DFT results

Within r²SCAN on r²SCAN+rVV10 geometries, a C atom (bonded to 2 O and C, and to O of the surface) of intact adsorbed acetic acid on pristine monoclinic HfO2(001) (θ = 0.95 nm⁻²) (remark: the surface is metastable, as it has a lower form; at best metastable, as a reacted form is lower; a bond of the surface opens) is found to have a ground-state q_Bader(C) of 1.58 e, an atoms-in-molecules (AIM) charge on C with the core vacancy present and its charge counted of 0.45 e and a change in adsorbate Bader electron population from the ground state to the core-hole state (overestimates electron transfer) of 0.72.
A C atom (bonded to 3 H and Si; C-Si 1.85 Å) of intact adsorbed SiMe3(NMe2) on dehydrated amorphous SiO2 surface exposing strained silicon atoms and bearing 1.4 free OH groups per square nanometer (θ = 0.69 nm⁻²) was studied in r²SCAN on r²SCAN+rVV10 geometries (remark: one small patch, and a learned potential made the glass; the surface is metastable, as it has a lower form), where its ground-state q_Bader(C) equals -0.77 e, its atoms-in-molecules (AIM) charge on C with the core vacancy present and its charge counted equals -1.46 e and its change in adsorbate Bader electron population from the ground state to the core-hole state (overestimates electron transfer) equals 0.07.
Within r²SCAN on r²SCAN+rVV10 geometries, a C atom (in C2H6ClSi; bonded to 3 H and Si; one of 2 alike) of reacted SiMe2Cl2 (split into C2H6ClSi (on Si) and Cl (on Si)) on bare Si(100) slab with p(2×2) dimer buckling (θ = 0.85 nm⁻²) (remark: other products may be lower) is found to have a ground-state q_Bader(C) of -0.69 e, an atoms-in-molecules (AIM) charge on C with the core vacancy present and its charge counted of -1.39 e and a change in adsorbate Bader electron population from the ground state to the core-hole state (overestimates electron transfer) of 0.54.
A C atom (in CH3; bonded to 3 H, and to Si of the surface) of reacted ZnMe2 (split into CH3Zn (on Co) and CH3 (on Si)) on clean Si-Co-Si trilayer-terminated CoSi2(111) (θ = 0.91 nm⁻²) was studied in r²SCAN on r²SCAN+rVV10 geometries (remark: other products may be lower), where its ground-state q_Bader(C) equals -0.75 e, its atoms-in-molecules (AIM) charge on C with the core vacancy present and its charge counted equals -1.37 e and its change in adsorbate Bader electron population from the ground state to the core-hole state (overestimates electron transfer) equals 0.43.
Within r2SCAN, the V_C–V_C pair in 4H-SiC (4H polytype, charge +2, on the C site with 4 Si at 1.89 Å and the C site with 4 Si at 1.88 to 1.90 Å, atom: C with 4 Si at 1.84 to 1.91 Å, 3.1 Å from the defect) (remark: the vacancy's electrons may be shared out unevenly) is found to have a C Bader charge q (ground state) of -2.69 e and a shift in the QTAIM atomic charge of C from its value in the defect-free crystal of 0.04 e.
A C atom (bonded to 3 H and N; one of 8 alike) of intact adsorbed Sn(NMe2)4 on clean (110) surface of NiAl (θ = 1.08 nm⁻²) was studied in r²SCAN on r²SCAN+rVV10 geometries (remark: partly dissociated, with a bond stretched by over 18%), where its ground-state q_Bader(C) equals 0.31 e, its atoms-in-molecules (AIM) charge on C with the core vacancy present and its charge counted equals -0.81 e, its change in adsorbate Bader electron population from the ground state to the core-hole state (overestimates electron transfer) equals 0.54 and its initial-state ΔBE(C 1s) range across like atoms (max − min) equals 0.28 eV.
A C atom (in C6H18N3Si; bonded to 3 H and N; one of 6 alike) of reacted SiH(NMe2)3 (split into C6H18N3Si (on O) and H (on Ru)) on Ru(0001) with one hcp-bound O atom per four top-layer Ru atoms (2×2 periodicity) (θ = 0.99 nm⁻²) was studied in r²SCAN on r²SCAN+rVV10 geometries (remark: other products may be lower), where its ground-state q_Bader(C) equals 0.42 e and its initial-state ΔBE(C 1s) range across like atoms (max − min) equals 0.36 eV.
A C atom (bonded to 3 H and Al, and to In of the surface) of intact adsorbed AlMe3 on bare amorphous InGaZnO4 (coverage 0.86 per nm²) was studied in r²SCAN on r²SCAN+rVV10 geometries (remark: one small patch, and a learned potential made the glass; at best metastable, as a reacted form is lower), where its ground-state q_Bader(C) equals -0.67 e, its atoms-in-molecules (AIM) charge on C with the core vacancy present and its charge counted equals -1.34 e and its change in adsorbate Bader electron population from the ground state to the core-hole state (overestimates electron transfer) equals 0.22.
Within r²SCAN on r²SCAN+rVV10 geometries, a C atom (in C2H3O2; bonded to 2 O and C) of reacted acetic acid (split into C2H3O2 (on Ga) and H (on O)) on bare β-Ga2O3(010) (coverage 0.73 per nm²) (remark: the surface is metastable, as it has a lower form; other products may be lower) is found to have a ground-state q_Bader(C) of 1.63 e.
A C atom (in C6H18HfN3; bonded to 3 H and N; one of 6 alike) of the adsorbed product of the step O-H* + Hf(NMe2)4 → O-Hf(NMe2)3* + HNMe2 on AlN(10-10) with one OH on each surface Al atom and one H on each surface N atom (θ = 1.08 nm⁻²) was studied in r²SCAN on r²SCAN+rVV10 geometries (remark: the surface is metastable, as it has a lower form; the product may have lower forms), where its ground-state q_Bader(C) equals 0.41 e, its atoms-in-molecules (AIM) charge on C with the core vacancy present and its charge counted equals -0.77 e, its change in adsorbate Bader electron population from the ground state to the core-hole state (overestimates electron transfer) equals 0.10 and its initial-state ΔBE(C 1s) range across like atoms (max − min) equals 0.33 eV.
A C atom (in C2H5O; bonded to 2 H, O and C) of reacted Si(OEt)4 (split into C6H15O3Si (on Al and Ru) and C2H5O (on Al and Ru)) on clean (110) surface of RuAl (θ = 1.00 nm⁻²) was studied in r²SCAN on r²SCAN+rVV10 geometries (remark: other products may be lower), where its ground-state q_Bader(C) equals 0.52 e, its atoms-in-molecules (AIM) charge on C with the core vacancy present and its charge counted equals -0.59 e and its change in adsorbate Bader electron population from the ground state to the core-hole state (overestimates electron transfer) equals 0.53.
Within r²SCAN on r²SCAN+rVV10 geometries, a C atom (bonded to 3 H and O) of intact adsorbed SiMe3(OMe) on bare Cu(111) (coverage 1.14 per nm²) is found to have a ground-state q_Bader(C) of 0.48 e, an atoms-in-molecules (AIM) charge on C with the core vacancy present and its charge counted of -0.62 e and a change in adsorbate Bader electron population from the ground state to the core-hole state (overestimates electron transfer) of 0.34.